According to r2SCAN+rVV10, La$_6$P$_5$F(1 0 $\bar{1}$) (C2/m) (La$_6$P$_5$F termination above La$_6$P$_5$F) has a work function of 2.80 eV. According to r2SCAN, the (0001) surface plane of EuCdSn intermetallic (P6$_3$mc) (Cd termination above Sn) has a work function of 4.16 eV. According to r2SCAN, Zr$_3$SiC(0 1 0) (Cmcm) (2 Zr termination above Zr) has a work function of 3.61 eV. At the r2SCAN+rVV10 level, the (40-1) surface of Ta2PdSe6 (C2/m) (ending in Se over Se, Ta, Se and Pd) shows a work function of 5.40 eV. At the r2SCAN+rVV10 level, Sr$_5$Cd$_2$Sb$_5$F(0 1 0) (Cmcm) (Sr termination above 2 Cd, 2 Sb, F, Sb, 2 Sr, 2 Sr, Sb, F, 2 Sb, 2 Cd, Sr and Sr) shows a work function of 3.69 eV. According to r2SCAN, the (001) surface of LaIrGe3 (I4mm) (ending in half a plane of Ge over 2 Ge) has a work function of 4.91 eV. At the r2SCAN level, the (0001) surface plane of SrCa$_3$Mg$_8$ intermetallic (R3m) (a half-occupied layer of Sr termination above 3 Mg) shows a work function of 2.51 eV. According to r2SCAN, B19 WIr(1 0 0) (WIr termination above WIr) has a work function of 4.99 eV. According to r2SCAN, the (0 1 1) surface plane of Tm$_6$Ni$_2$Ga intermetallic (Immm) (Ga termination above Tm) has a work function of 3.47 eV. At the r2SCAN level, the (2 0 $\bar{1}$) surface plane of Zr$_2$Cr$_3$Mn intermetallic (C2/m) (a half-occupied layer of Cr termination above Zr) shows a work function of 3.22 eV. At the r2SCAN level, the (1 0 0) surface plane of BaSrAg$_2$ intermetallic (Amm2) (SrAg termination above BaAg) shows a work function of 2.76 eV. According to r2SCAN, the (1 1 0) surface plane of NpCu$_4$Al$_8$ intermetallic (I4/mmm) (2 Cu termination above 2 Al) has a work function of 4.32 eV.